Y2IrO6 (space group P42/mnm) / r2SCAN / mean spins with what they induce (Ir): 2.8 μB
C14H18CuMo4N10O13 (space group P-1) / r2SCAN+rVV10 / mean spins with what they induce (Cu): 1 μB
RuMgBiO6 (space group P-31c) / r2SCAN / mean spins with what they induce (Ru): 2.6 μB
W2AgSrO8 (space group P-1) / r2SCAN / mean spins with what they induce (Ag): 0.75 μB
MoMgF5 (space group P2_1/c) / r2SCAN+U / mean spins with what they induce (Mo): 3 μB
La4Ge2Sb (space group I-42d) / r2SCAN / mean spins with what they induce (La): 0.14 μB
In5Co2Ca (space group Immm) / r2SCAN / mean spins with what they induce (Co): 0.90 μB
Tc2CoRbO8 (space group P-3) / r2SCAN / mean spins with what they induce (Co): 1.99 μB
CrCu2Cs2S4 (space group P4_2/mcm) / r2SCAN / mean spins with what they induce (Cr): 2 μB
Ni2TeO6 (space group P4_2/mnm) / r2SCAN / mean spins with what they induce (Ni): 1 μB
RbCoBr3 (space group P63/mmc) / r2SCAN+U+rVV10 / mean spins with what they induce (Co): 3 μB
MnGa2Al6 (space group P-62m) / r2SCAN / mean spins with what they induce (Mn): 2.67 μB